rev-vdW-DF2 run on LaAt3 in Cmcm finished: formation energy per atom = -1.56 eV atom⁻¹
r²SCAN run on trigonal C₆MoSi₅ in P3m1, #156 finished: cell volume per atom = 10.8 Å³ per atom